DFT results

ordered Ba₀.₅Sr₁.₅Sn [#26], CB electrons
functional: r²SCAN with spin–orbit coupling
remark: The undoped crystal's own electrons and holes change the coefficient by 10 μV/K or more up to 10¹⁸ per cm³ at 600 K and up to 10¹⁹ at 900 K, and the second set's often at heavier doping and lower temperature too. Those values hang on the gap, and on giving electrons and holes the same relaxation time. r2SCAN usually makes a gap too narrow. HSE06 gives these bands a gap of 0.55 eV
Seebeck coefficient at 300 K (doping 1e+18 per cm³): -328 μV/K
Seebeck coefficient at 300 K (doping 1e+19 per cm³): -150 μV/K
Seebeck coefficient at 300 K (doping 1e+20 per cm³): -51 μV/K
Seebeck coefficient at 300 K (doping 1e+21 per cm³): -37 μV/K

BaPdF4 [I4/mcm], holes
functional: r²SCAN with spin–orbit coupling
remark: The undoped crystal's own electrons and holes change the coefficient by 10 μV/K or more up to 10¹⁸ per cm³ at 900 K, and the second set's often at heavier doping and lower temperature too. Those values hang on the gap, and on giving electrons and holes the same relaxation time. r2SCAN usually makes a gap too narrow. HSE06 gives these bands a gap of 3.75 eV; The holes are so heavy that they may hop rather than move in bands, which the calculation assumes
Seebeck coefficient at 600 K (doping 1e+18 per cm³): 842 μV/K
Seebeck coefficient at 600 K (doping 1e+19 per cm³): 643 μV/K
Seebeck coefficient at 600 K (doping 1e+20 per cm³): 445 μV/K
Seebeck coefficient at 600 K (doping 1e+21 per cm³): 243 μV/K

ordered Sn₀.₇₅Ge₀.₂₅O₂ [#71]
functional: DFT (r2SCAN)
mean phonon frequency (Sn): 218 cm-1
mean phonon frequency (Ge): 258 cm-1
mean phonon frequency (O): 482 cm-1

AgCu(BF₄)₂ [#164], p-type conduction
functional: HSE06 with spin–orbit coupling
remark: The holes are so heavy that they may hop rather than move in bands, which the calculation assumes
Seebeck coefficient at 600 K (doping 1e+18 per cm³): 877 μV/K
Seebeck coefficient at 600 K (doping 1e+19 per cm³): 679 μV/K
Seebeck coefficient at 600 K (doping 1e+20 per cm³): 481 μV/K
Seebeck coefficient at 600 K (doping 1e+21 per cm³): 280 μV/K

ordered Cd₀.₂₅Zn₀.₇₅S [#215]
functional: DFT (r2SCAN)
remark: signs depend on the cell's orientation
electrons' part of the Pockels coefficient (r41): -1.50 pm/V

DyAsS [Pnma], electrons
functional: r²SCAN with spin–orbit coupling
remark: The undoped crystal's own electrons and holes change the coefficient by 10 μV/K or more up to 10¹⁹ per cm³ at 300 K, up to 10²⁰ at 600 K and up to 10²⁰ at 900 K, and the second set's often at heavier doping and lower temperature too. Those values hang on the gap, and on giving electrons and holes the same relaxation time. r2SCAN usually makes a gap too narrow. In the DFT code and without spin-orbit coupling, HSE06 gives these bands a gap of 0.03 eV
Seebeck coefficient at 600 K (doping 1e+18 per cm³): -81 μV/K
Seebeck coefficient at 600 K (doping 1e+19 per cm³): -126 μV/K
Seebeck coefficient at 600 K (doping 1e+20 per cm³): -157 μV/K
Seebeck coefficient at 600 K (doping 1e+21 per cm³): -42 μV/K

Lu₁₅ScO₂₄ [#5], absolute temperature 300 K
functional: DFT (r2SCAN)
frequency below which heat is carried in 100 nm grains (50%): 63 cm-1
frequency below which heat is carried in 100 nm grains (90%): 131 cm-1

In₂Se₂S [#12], absolute temperature 300 K
functional: r²SCAN+rVV10
lattice thermal conductivity: 2.4 W/(m K)
isotopically pure lattice thermal conductivity: 2.4 W/(m K)
lattice thermal conductivity in 100 nm grains: 1.7 W/(m K)
lattice thermal diffusivity: 1.6 mm²/s
isochoric heat capacity: 1.45 MJ/(m³ K)
heat capacity weighted anharmonic linewidth percent of frequency: 3.3

SrVF₆ [#2]
functional: r²SCAN+U
volume: 12 Å³/atom

La5Pb3P [P63/mcm]
functional: r²SCAN with spin–orbit coupling
remark: The undoped crystal's own electrons and holes change the coefficient by 10 μV/K or more up to 10²⁰ per cm³ at 300 K, up to 10²¹ at 600 K and up to 10²¹ at 900 K, and the second set's often at heavier doping and lower temperature too. Those values, of which some even have their sign reversed, hang on the gap, and on giving electrons and holes the same relaxation time. r2SCAN can close a real gap. HSE06 gives these bands no gap
undoped Seebeck coefficient (300 K): -43 μV/K
undoped Seebeck coefficient (600 K): -31 μV/K
undoped Seebeck coefficient (900 K): -37 μV/K

NH₄LiBeF₄ [#33], CB electrons
functional: r²SCAN with spin–orbit coupling
Seebeck coefficient at 300 K (doping 1e+18 per cm³): -438 μV/K
Seebeck coefficient at 300 K (doping 1e+19 per cm³): -244 μV/K
Seebeck coefficient at 300 K (doping 1e+20 per cm³): -85 μV/K

GaSiSe₃ [#162]
functional: r²SCAN+rVV10
remark: without LO-TO splitting
top optical phonon: 547 cm-1

HfTe5 [Cmcm]
functional: HSE06 with spin–orbit coupling
undoped Seebeck coefficient (300 K): -79 μV/K
undoped Seebeck coefficient (600 K): -86 μV/K
undoped Seebeck coefficient (900 K): -65 μV/K

SrAl₂O₄ [#5]
functional: DFT (r2SCAN)
highest polar longitudinal frequency: 946 cm-1

ZrAgSn₂ [#129]
functional: DFT (r2SCAN)
plasma energy (a): 4.4 eV
plasma energy (c): 3.4 eV

Ru₂As₃P [#6]
functional: DFT (r2SCAN)
strongest infrared line: 262 cm-1
strongest infrared line's intensity: 911 km/mol
total infrared intensity: 4083 km/mol
highest polar longitudinal frequency: 427 cm-1